Q: What does r2SCAN+rVV10 give for Co12HfTiSi8 in #187?
A: The E_f is -0.5 eV per atom.

Q: What does DFT-PBEsol give for BaLu2O4 in #227?
A: The E_f is -3.3 eV per atom.

Q: What does PET-OMat-S (machine-learned potential) give for ScIn2Ga4AlAs8 in #6?
A: The E_f is -0.4 eV per atom.

Q: What does DFT (r2SCAN) give for Co6Pd2FeNi in Amm2 (remark: doubtful: it includes the strain energy of another functional's geometry)?
A: The E_f is 0.0 eV per atom.

Task: estimate the PBEsol+D3(BJ) result for Ba2Ca2Ag4TeS3F4 in #107 (remark: doubtful: it includes the strain energy of another functional's geometry).
Answer: E_f -2.2 eV per atom

Q: What does mBEEF give for ZrV2B2 in #139 (remark: doubtful: it includes the strain energy of another functional's geometry)?
A: The E_f is -0.6 eV per atom.

Q: What does PET-OMat-S (machine-learned potential) give for Sc3CAs in #63?
A: The E_f is -0.9 eV per atom.

Task: estimate the HSE06+D3(BJ) result for SiGeBi2Te6 in #157.
Answer: E_f -0.2 eV per atom

Task: estimate the SevenNet-0 (machine-learned potential) result for ScTaO4 in I41/a.
Answer: E_f -3.2 eV per atom

Task: estimate the r2SCAN+rVV10+SOC result for Li2TeI6 in R-3.
Answer: E_f -1.0 eV per atom

Q: What does optB88-vdW give for Ca3Zn2Ge4 in #12 (remark: doubtful: it includes the strain energy of another functional's geometry)?
A: The E_f is -0.5 eV per atom.

Q: What does TM give for Cs2HfCl4Br2 in #12 (remark: doubtful: it includes the strain energy of another functional's geometry)?
A: The E_f is -2.1 eV per atom.

Task: estimate the optB88-vdW result for BaAg2 in #191 (remark: doubtful: it includes the strain energy of another functional's geometry).
Answer: E_f -0.4 eV per atom

Task: estimate the hybrid DFT (HSE06) result for LaAlGe2 in P-3m1.
Answer: E_f -0.6 eV per atom

Task: estimate the OFR2 result for Ti5In6 in #71 (remark: doubtful: it includes the strain energy of another functional's geometry).
Answer: E_f -0.1 eV per atom

Q: What does hybrid DFT (HSE06) give for MgCd7Si4 in #215 (remark: doubtful: it includes the strain energy of another functional's geometry)?
A: The E_f is 0.2 eV per atom.